DFT results

| compound | space group | case | functional | result | expt. |
|---|---|---|---|---|---|
| Na₃Sb | Pmm2 | +2.4% uniaxial strain along [010] | r²SCAN | a 3.447 Å; cell parameter along the b axis 5.541 Å; c-axis lattice parameter 5.993 Å; theoretical density 2.767 g cm⁻³; nearest-neighbor distance averaged over all atoms 3.278 Å; minimum distance from Na to its nearest neighbors 3.225 Å | unstrained Na3Sb (Na3As type, P63/mmc): density 2.69 g/cm³ (X-ray density) |
| Zr₂TiPdSi₄ | Pm | -1.2% biaxial strain in the (010) plane | r²SCAN | mean atomic volume 16.6 Å³/atom | - |
| K5AgS3 | P-62m | +1.5% biaxial strain in the (0001) plane, other dimensions held | HSE06@PBE | computed energy band gap 2.03 eV | - |
| MnTiO₄ | Cmmm | +2.4% biaxial strain in the (100) plane | LAK | net magnetization 0.00 μ_B/atom | - |
| BCT-ZnO | - | +3% biaxial strain in the (001) plane, other dimensions held | PET-MAD-S 1.6 (machine-learned potential) | elastic strain energy 17.56 meV per atom; average in-plane normal stress (+ tensile, − compressive) 7.237 GPa | - |
| KLiH₂Se₂ | P-4m2 | - | GGA-PBEsol | mean atomic volume 21.7 Å³/atom | - |
| Ti₂CrCN₂ | P-3m1 | - | PET-OMat-S (machine-learned potential) | formation energy from the elements -1.06 eV atom⁻¹ | - |
| Li₄CaCdGe₂ | R-3m | - | SevenNet-0 (machine-learned potential) | mean atomic volume 17.9 Å³/atom | - |